Relaxed structures from a DFT study of a Ga dangling bond (backed by two Sb and one O) near the interface of Al2O3 on Ga-terminated GaSb(001)

They can include metastable forms and reference structures, such as a clean host or a free molecule. Learned potentials proposed many of the starting structures, and made any amorphous part.

A reaction's end (Al62Ga48H3O104Sb40, charge +1), relaxed in HSE06:
257
Lattice="12.2634 0 0 0 12.2634 0 -0.6517 0.1208 28.6474" pbc="T T T"
Ga 0.941 3.01 0.028
O 9.081 8.481 0.017
Ga 2.505 12.257 0.005
Ga 2.757 6.554 0.327
Ga 5.927 2.77 0.361
Ga 0.233 8.51 0.362
Ga 7.257 9.133 0.388
Ga 8.478 6.602 0.506
H 7.162 7.54 1.094
Sb 10.736 1.855 1.411
Sb 4.561 7.961 1.665
Sb 4.217 1.363 1.754
Sb 7.424 4.47 1.815
Sb 1.348 10.562 1.76
Sb 7.957 11.129 1.795
Sb 1.621 4.708 1.887
Sb 10.655 7.38 1.925
Ga 11.937 12.211 3.062
Ga 9.157 3.054 3.241
Ga 5.792 6.149 3.203
Ga 5.981 12.146 3.217
Ga 2.98 9.171 3.346
Ga 9.133 9.209 3.281
Ga 3 3.022 3.411
Ga 12.16 5.971 3.489
Sb 1.279 1.461 4.723
Sb 7.535 1.497 4.718
Sb 7.498 7.617 4.729
Sb 10.61 10.732 4.837
Sb 10.577 4.493 4.95
Sb 4.49 4.598 4.895
Sb 1.455 7.624 4.86
Sb 4.474 10.708 4.872
Ga 6.071 3.032 6.301
Ga 9.015 6.137 6.335
Ga -0.084 9.198 6.313
Ga 2.885 12.252 6.305
Ga 9.028 12.253 6.318
Ga -0.147 2.949 6.427
Ga 2.934 6.094 6.416
Ga 6.015 9.126 6.362
Sb 4.468 1.533 7.799
Sb 10.627 7.668 7.81
Sb 1.395 4.552 7.916
Sb 7.529 4.554 7.881
Sb 4.463 7.608 7.948
Sb 1.399 10.701 7.888
Sb 7.539 10.709 7.879
Sb 10.54 1.459 7.951
Ga 2.976 3.022 9.393
Ga 5.974 6.012 9.439
Ga -0.151 6.135 9.387
Ga 2.876 9.138 9.437
Ga 9.141 9.195 9.354
Ga -0.136 12.207 9.435
Ga 5.978 12.273 9.357
Ga 9.025 3.052 9.458
Sb 7.629 7.575 10.78
Sb 4.416 10.747 10.843
Sb 1.42 1.516 10.909
Sb 10.588 4.619 10.926
Sb 7.448 1.546 11.008
Sb 4.464 4.472 11.043
Sb 1.337 7.612 11.043
Sb 10.624 10.685 11.005
Ga 6.06 9.155 12.098
Ga -0.096 3.106 12.383
Ga 2.937 12.259 12.448
Ga 9.079 12.295 12.432
Ga 2.895 6.015 12.515
Ga 9.053 6.123 12.472
Ga -0.164 9.176 12.643
Ga 5.934 2.975 12.739
Sb 4.702 7.574 13.653
Sb 7.424 10.681 13.709
Sb 10.645 1.602 13.923
Sb 1.359 4.478 14.125
Sb 7.613 4.625 14.119
Sb 1.453 10.783 14.076
Sb 10.404 7.689 14.182
Sb 4.301 1.358 14.264
Ga 3.438 9.307 15.081
Ga 5.708 11.654 15.436
Ga 0.049 0.325 15.493
Ga 11.827 5.909 15.5
Ga 8.457 9.072 15.476
Ga 9.445 3.318 15.552
Ga 6.291 6.439 15.564
Ga 2.384 2.513 15.76
O 2.425 7.901 16.046
O 4.828 10.087 16.134
O 6.947 8.165 16.242
O 10.735 4.59 16.315
O 4.464 5.621 16.333
O 5.962 2.897 16.356
O -0.334 9.426 16.406
O 1.134 1.371 16.557
O 6.977 0.071 16.653
Al 0.901 8.333 16.833
O 9.042 10.264 16.91
O 8.768 2.334 16.988
H 2.885 3.352 17.007
Al 3.432 6.816 17.04
Al 7.071 1.794 17.116
Al 5.437 4.331 17.126
O 11.319 12.163 17.07
O 0.366 6.674 17.166
Al 10.796 10.484 17.165
O 6.736 5.523 17.326
Al 5.808 8.963 17.414
H 1.674 3.834 17.821
O 11.268 2.47 17.873
Al 11.397 4.164 17.872
O 4.272 8.149 17.911
Al 7.866 11.225 17.933
Al 0.108 0.976 18.328
O 6.229 10.502 18.269
O 0.968 4.177 18.427
O 1.598 8.925 18.385
Al 9.742 1.703 18.486
O 2.717 6.111 18.543
O 9.152 6.729 18.535
O 4.567 3.836 18.634
Al 7.499 6.383 18.637
O 8.543 0.348 18.751
O 6.466 1.875 18.778
Al 0.838 6.11 18.85
O 1.136 11.712 18.776
O 4.1 0.491 18.898
O 6.623 7.932 18.88
O 11.127 10.133 18.874
O 11.37 5.41 19.095
Al 3.203 8.787 19.142
Al 4.801 2.118 19.203
Al 0.589 10.141 19.183
O 1.547 1.72 19.354
Al 5.177 11.324 19.485
Al 2.496 0.174 19.644
Al 3.698 5.023 19.592
O 8.891 2.694 19.73
O 8.35 10.09 19.667
O 3.563 10.433 19.658
O 11.027 1.052 19.751
Al 10.281 6.606 19.782
Al 7.638 1.293 20.121
Al 1.148 3.215 20.099
O 7.373 5.394 20.146
Al 9.983 9.888 20.146
Al 7.032 9.014 20.177
O 0.78 7.015 20.317
O 2.562 4.161 20.627
O 10.194 8.223 20.573
O 6.128 0.175 20.662
O 4.723 5.943 20.691
O 0.826 9.746 20.841
O 5.756 10.05 20.772
O 4.209 2.23 20.868
O 3.275 8.301 20.904
Al 8.041 3.886 20.989
Al 10.299 1.834 21.244
O -0.145 3.551 21.179
O 6.904 2.584 21.269
O 8.866 0.696 21.448
O 2.633 11.827 21.385
Al 6.451 6.136 21.562
O 10.421 6.067 21.561
Al 3.337 10.142 21.596
O 7.148 7.892 21.663
Al 1.319 7.999 21.661
O 10.511 10.59 21.733
O 9.53 3.462 21.906
Al 3.836 6.894 21.898
Al 5.527 1.859 21.978
Al 10.903 4.483 22.041
Al 3.068 3.149 22.077
Al 6.178 11.286 22.072
O 1.746 1.915 22.157
Al 10.518 7.702 22.209
Al -0.057 10.198 22.297
O 7.291 4.882 22.498
Al 9.211 11.614 22.465
O 7.776 10.527 22.562
O 11.371 1.605 22.718
O 2.291 6.66 22.683
O -0.216 8.4 22.689
Al 1.961 0.325 22.81
O 2.155 9.367 22.832
O 4.631 10.652 22.846
O 5.178 6.571 23.001
O 6.139 0.626 23.122
Al 0.445 2.864 23.117
Al 7.686 8.813 23.134
O 4.505 2.86 23.177
O 1.97 3.982 23.279
O 0.508 11.602 23.268
O 9.287 8.009 23.449
O 11.625 4.29 23.597
O 3.274 0.51 24.045
O 9.875 12.137 23.968
Al 7.81 4.418 24.074
Al 2.079 5.534 24.111
Al 11.592 0.483 24.164
Al 4.224 11.298 24.421
Al 1.935 9.133 24.549
Al 6.939 1.279 24.591
Al 3.999 2.055 24.647
O 8.052 2.72 24.615
O 9.19 5.345 24.597
Al 5.092 5.904 24.627
O 0.54 1.808 24.748
O 6.905 9.027 24.675
Al 9.49 7.017 24.96
O 3.577 5.15 25.057
O 6.457 4.921 25.159
Al 11.339 4.983 25.203
O 2.971 10.367 25.186
O 7.63 12.098 25.193
O 0.806 5.618 25.311
O 2.32 7.583 25.292
O 0.391 9.133 25.417
O 5.448 1.62 25.538
O 11.076 6.79 25.585
Al 9.408 12.009 25.732
O 5.145 7.236 25.766
Al 7.005 10.475 25.815
O 5.352 11.312 25.786
O 11.294 11.828 25.808
O 3.001 2.661 25.904
Al 0.514 7.308 26.048
Al 9.171 2.947 26.132
O 10.724 3.698 26.207
O 8.612 7.837 26.167
Al 1.3 2.329 26.281
Al 6.77 7.807 26.318
Al -0.144 10.453 26.509
O 8.755 10.522 26.465
Al 3.582 7.496 26.573
O 9.188 1.263 26.709
Al 3.178 4.377 26.744
Al 5.168 0.475 26.927
Al 6.56 4.655 26.979
Al 3.007 10.505 26.968
O 6.425 9.323 27.16
O 7.885 3.488 27.262
O 1.411 3.853 27.25
Al 9.284 9.089 27.265
O 1.33 10.967 27.31
O 4.923 4 27.442
O 6.971 6.325 27.45
O 3.099 6.048 27.492
O 3.466 8.948 27.461
O 10.997 9.465 27.509
O 3.622 12.099 27.533
O 0.851 1.478 27.802
O 0.678 7.474 27.881
O 6.229 1.293 28.108
Ga 8.1 1.664 28.272

A reaction's end (Al62Ga48H3O104Sb40, charge +1), relaxed in HSE06:
257
Lattice="12.2634 0 0 0 12.2634 0 -0.6517 0.1208 28.6474" pbc="T T T"
Ga 0.938 3.001 0.037
O 9.07 8.464 0.028
Ga 2.51 12.246 0.003
Ga 2.757 6.546 0.328
Ga 5.928 2.763 0.36
Ga 0.232 8.499 0.365
Ga 7.234 9.113 0.399
Ga 8.477 6.591 0.501
H 7.167 7.519 1.112
Sb 10.743 1.852 1.4
Sb 4.571 7.955 1.658
Sb 4.226 1.356 1.754
Sb 7.435 4.461 1.811
Sb 1.357 10.555 1.756
Sb 7.968 11.123 1.774
Sb 1.63 4.702 1.887
Sb 10.662 7.368 1.924
Ga 11.952 12.214 3.049
Ga 9.179 3.058 3.233
Ga 5.813 6.149 3.194
Ga 6.005 12.152 3.203
Ga 3 9.179 3.339
Ga 9.153 9.213 3.262
Ga 3.021 3.026 3.402
Ga 12.182 5.976 3.486
Sb 1.299 1.467 4.706
Sb 7.558 1.5 4.708
Sb 7.519 7.624 4.713
Sb 10.628 10.734 4.823
Sb 10.6 4.497 4.941
Sb 4.51 4.6 4.884
Sb 1.477 7.63 4.853
Sb 4.499 10.717 4.858
Ga 6.092 3.036 6.284
Ga 9.042 6.15 6.313
Ga 6.042 9.137 6.342
Ga -0.063 9.206 6.299
Ga 2.908 12.264 6.282
Ga 9.053 12.257 6.304
Ga -0.117 2.954 6.411
Ga 2.958 6.099 6.402
Sb 4.49 1.538 7.785
Sb 7.556 4.566 7.85
Sb 10.65 7.676 7.799
Sb 10.575 1.462 7.929
Sb 1.42 4.559 7.903
Sb 4.491 7.619 7.922
Sb 1.422 10.72 7.863
Sb 7.566 10.714 7.867
Ga 9.167 9.203 9.346
Ga 6.005 12.281 9.338
Ga 3.001 3.03 9.376
Ga 9.062 3.066 9.409
Ga 6.015 6.035 9.405
Ga -0.125 6.144 9.372
Ga 2.905 9.159 9.393
Ga -0.11 12.213 9.424
Sb 7.657 7.584 10.776
Sb 4.452 10.739 10.818
Sb 1.445 1.523 10.897
Sb 10.597 4.631 10.9
Sb 7.506 1.556 10.958
Sb 4.512 4.494 10.998
Sb 1.363 7.656 10.998
Sb 10.654 10.689 10.999
Ga 6.092 9.16 12.102
Ga -0.114 3.096 12.352
Ga 2.963 6.085 12.422
Ga 2.966 12.242 12.413
Ga 9.108 12.308 12.413
Ga 9.087 6.142 12.472
Ga -0.126 9.19 12.646
Ga 6.046 3.035 12.657
Sb 4.726 7.596 13.666
Sb 7.467 10.687 13.7
Sb 10.651 1.596 13.933
Sb 1.325 4.642 13.977
Sb 4.464 1.365 14.121
Sb 7.662 4.654 14.135
Sb 1.474 10.805 14.079
Sb 10.429 7.702 14.195
Ga 3.437 9.319 15.087
Ga 2.354 2.523 15.158
Ga 5.753 11.651 15.426
Ga 0.098 0.376 15.515
Ga 8.491 9.098 15.5
Ga 9.487 3.325 15.576
Ga 11.813 5.927 15.566
Ga 6.313 6.466 15.572
O 2.418 7.912 16.036
O 4.839 10.116 16.114
O 1.298 1.541 16.222
O 6.962 8.201 16.248
O 10.831 4.516 16.335
O 4.439 5.603 16.341
O 5.97 2.924 16.355
O -0.321 9.45 16.401
O 6.992 0.089 16.647
H 2.991 3.73 16.704
Al 0.902 8.346 16.845
O 9.077 10.32 16.911
O 8.766 2.357 17.004
Al 3.425 6.826 17.041
Al 7.064 1.808 17.122
H 2.413 3.465 17.115
Al 5.453 4.35 17.144
O 11.44 12.192 17.126
O 0.358 6.694 17.17
Al 10.836 10.523 17.176
O 6.728 5.561 17.328
Al 5.804 8.992 17.416
Al 11.518 4.123 17.918
O 4.268 8.18 17.872
O 11.277 2.423 17.974
Al 7.87 11.235 17.957
O 6.217 10.534 18.265
O 1.598 8.937 18.391
Al 9.685 1.755 18.524
O 0.96 4.259 18.492
O 9.097 6.876 18.529
Al -0.024 0.925 18.608
O 4.523 3.823 18.61
O 2.733 6.194 18.575
Al 7.475 6.43 18.646
O 8.516 0.375 18.768
O 6.427 1.871 18.774
O 4.052 0.484 18.915
Al 0.799 6.059 18.861
O 6.576 7.96 18.89
O 11.133 10.146 18.886
O 1.1 11.724 18.896
O 11.249 5.435 19.06
Al 4.766 2.11 19.21
Al 3.201 8.737 19.151
Al 0.595 10.12 19.221
O 1.466 1.731 19.423
Al 5.144 11.316 19.495
Al 3.667 5.03 19.578
Al 2.466 0.228 19.721
O 8.816 2.717 19.742
O 8.346 10.104 19.651
O 3.564 10.386 19.683
Al 10.22 6.631 19.77
O 10.919 1.012 19.856
Al 1.136 3.338 20.002
Al 7.589 1.305 20.14
O 7.376 5.414 20.14
Al 7.033 9.022 20.186
Al 9.977 9.894 20.151
O 0.749 6.99 20.325
O 10.173 8.237 20.596
O 6.091 0.186 20.675
O 2.578 4.167 20.654
O 4.723 5.929 20.682
O 5.766 10.062 20.775
O 4.166 2.196 20.871
O 3.26 8.268 20.916
O 0.806 9.713 20.873
Al 8.018 3.896 20.997
O -0.113 3.542 21.203
Al 10.239 1.823 21.336
O 6.856 2.603 21.277
O 2.631 11.803 21.42
O 8.799 0.703 21.501
Al 6.435 6.138 21.56
O 10.379 6.063 21.554
Al 3.328 10.111 21.604
O 7.136 7.891 21.666
Al 1.296 7.97 21.669
O 10.499 10.599 21.739
O 9.523 3.464 21.907
Al 3.814 6.856 21.896
Al 5.492 1.842 21.983
Al 10.911 4.486 22.015
Al 3.028 3.122 22.083
Al 6.165 11.283 22.081
O 1.745 1.867 22.232
Al 10.498 7.684 22.219
Al -0.079 10.177 22.323
O 7.286 4.889 22.495
Al 9.191 11.602 22.485
O 7.762 10.514 22.57
O 2.272 6.639 22.695
O -0.238 8.379 22.711
O 11.34 1.596 22.757
O 2.147 9.344 22.845
Al 1.96 0.284 22.86
O 4.63 10.624 22.856
O 5.162 6.555 23
O 6.12 0.616 23.13
Al 0.431 2.854 23.105
Al 7.672 8.802 23.144
O 4.476 2.835 23.18
O 1.948 3.967 23.291
O 0.491 11.576 23.3
O 9.269 7.997 23.462
O 11.603 4.291 23.591
O 9.869 12.111 23.985
O 3.274 0.471 24.088
Al 7.795 4.411 24.072
Al 2.061 5.513 24.117
Al 11.584 0.471 24.192
Al 4.228 11.262 24.436
Al 6.927 1.267 24.594
O 8.039 2.711 24.611
O 9.165 5.334 24.618
Al 5.075 5.891 24.626
Al 1.925 9.112 24.557
Al 3.985 2.032 24.655
O 6.894 9.018 24.688
O 0.519 1.795 24.772
Al 9.477 7.005 24.971
O 3.562 5.138 25.064
O 6.439 4.907 25.157
Al 11.328 4.969 25.201
O 2.976 10.331 25.2
O 7.621 12.084 25.194
O 0.793 5.601 25.323
O 2.305 7.566 25.307
O 0.381 9.12 25.427
O 5.44 1.609 25.548
O 11.064 6.777 25.59
Al 9.396 11.996 25.745
O 5.134 7.225 25.765
Al 6.997 10.463 25.83
O 5.348 11.297 25.805
O 11.279 11.817 25.834
O 2.993 2.647 25.915
Al 9.159 2.942 26.125
Al 0.503 7.291 26.054
O 10.713 3.688 26.209
O 8.604 7.831 26.177
Al 1.289 2.319 26.288
Al 6.759 7.796 26.32
Al -0.153 10.439 26.518
O 8.739 10.517 26.49
Al 3.573 7.481 26.578
O 9.175 1.259 26.708
Al 3.17 4.362 26.748
Al 5.16 0.465 26.934
Al 6.55 4.645 26.973
Al 3.001 10.483 26.978
O 6.413 9.305 27.172
O 7.875 3.479 27.262
O 1.403 3.842 27.261
Al 9.273 9.079 27.278
O 1.326 10.953 27.313
O 4.918 3.99 27.447
O 6.961 6.313 27.45
O 3.097 6.033 27.5
O 3.457 8.927 27.479
O 10.988 9.453 27.52
O 3.616 12.081 27.546
O 0.851 1.468 27.816
O 0.673 7.462 27.888
O 6.223 1.284 28.114
Ga 8.095 1.659 28.269
